Computed values

compound & symmetry & functional & a [Å] & volumetric mass density [g/cm^3] & avg. NN distance r$_{NN}$ [Å] \\
\hline
Ag1 Hg1 & #198 & PBE & 5.525 & 12.15 & 2.894 \\